Computed values

[r2SCAN+rVV10] a-SiO2 with 4.1 surface OH sites per nm², etch step (*O)2SiF2 + CF4(g) → (*O)SiF3 + *OCF3 (CF4 breaking the Si-O back bond; once the site has reacted with 1 HF), central Si with r(Si–F) = 1.57, 1.58 Å and r(Si–O) = 1.60, 1.61 Å before reaction, scissile bond 1.61 Å, A_cell = 1.45 nm² (remark: one patch of a glass that a learned potential made; one site of one small amorphous model; the surface is metastable, as it has a lower form): Si-F distance at the transition state (a bond that the reaction forms) = 1.70 Å, O-C distance at the transition state (a bond that the reaction forms) = 2.49 Å, F-C distance at the transition state (a bond that the reaction breaks) = 2.37 Å, Si-O distance at the transition state (a bond that the reaction breaks) = 1.70 Å